Computed values

| Crystal | Space group | System | Method | Remark | Result |
|---|---|---|---|---|---|
| TiBi4 | P4/mcc | (210) surface | r2SCAN+rVV10 | perhaps lowered by a distortion | surface energy σ 0.40 J m⁻² |
| α-Fe2O3 | R-3c | gap: own, wavelength: 310, thickness: 200 | r2SCAN+U with independent particles and r2SCAN+U's gap, where absorption reaches 1 per μm | by direct transitions alone, 0.04 eV above the indirect gap | photon energy at which the absorption coefficient reaches 1 μm⁻¹ 2.48 eV |
| AlGaO3 | R-3 | temperature: 300 | hybrid DFT (HSE06) | - | c-axis lattice thermal conductivity at 300 K from the Boltzmann transport equation with HSE06 17.16 W m-1 K-1 |
| CsBi(CO3)2 | P21 | - | HSE06 with spin-orbit coupling | - | relative weight of the Rashba component in the HSE06 conduction-band-edge spin texture 16 %; HSE06 single-axis weight of the spin polarisation at the bottom of the conduction band 100 %; overall single-axis fraction of the CBM spin texture (HSE06) 98 %; valley splitting Δv of the valence band edge at the HSE06 level 0.000 meV; difference between the minimum direct gap and the fundamental gap (HSE06+SOC) 0.12 eV |
| CuK3O2 | P4_2/mnm | - | r2SCAN+U | - | bulk modulus B0 35 GPa |
| BeGa4Mn2Mo3O16Zn | P3m1 | - | hybrid DFT (HSE06) | the magnetic order is undecided | net magnetization 0.00 μB per atom |
| PdSnTh | F-43m | temperature: 300 | DFT (r2SCAN) | - | phonon thermal conductivity along the c axis at 300 K from r2SCAN Boltzmann transport calculations 4.82 W m-1 K-1 |
| MnCo2Ga4 | P4/mmm | - | DFT (r2SCAN) | the magnetic order is undecided | net magnetization 0.00 μB per atom |
| CaIn2Te3 | P-3m1 | spin-orbit: if heavy | the Boltzmann equation for a metal (on r2SCAN's electron-phonon coupling, with PBEsol's spin-orbit correction) | - | intrinsic (phonon-limited) resistivity ρe-ph at T = 300 K (r²SCAN plus SOC correction, if any) 199.86 μΩ·cm; electrical resistivity due to phonon scattering at 300 K along the least resistive direction 136.19 μΩ·cm; resistivity anisotropy ρ_max/ρ_min 22.57; electron MFP at 300 K (r²SCAN, incl. SOC correction if any) 3.6 nm; electron Drude lifetime τD at T = 300 K from r2SCAN, with spin–orbit correction if any 5.4 fs; electrical resistivity of a square nanowire 8 nm wide at 300 K (r2SCAN, with any SOC correction) 169.5 μΩ·cm |
| BeP2Sn | I-42d | temperature: 300, grain: 20 | Boltzmann equation in PET-MAD, on a structure that the potential relaxed and DFT didn't | - | Tr(κL)/3 at 300 K (BTE, ML interatomic potential) 32.98 W m-1 K-1; MLIP-BTE lattice thermal conductivity κL in the best-conducting direction at 300 K 34.02 W m-1 K-1; lattice contribution to the thermal conductivity at 300 K, minimized over direction (Boltzmann equation, ML interatomic potential) 30.89 W m-1 K-1; ratio of largest to smallest principal lattice thermal conductivity at 300 K from the phonon Boltzmann equation with a machine-learnt potential 1.10; isotropic average of κl at 300 K in the absence of isotopic disorder (MLFF-based Boltzmann transport calculation) 38.31 W m-1 K-1; phonon ⟨Γ/ω⟩ at 300 K (MLIP, BTE) 0.31 % |
| Al3LiSi6 | Pmma | - | DFT (r2SCAN) | - | V/N 18.4 Å³ per atom |
| Ca4SnTe5 | I4/m | - | r2SCAN+rVV10 | - | bulk modulus B0 43 GPa |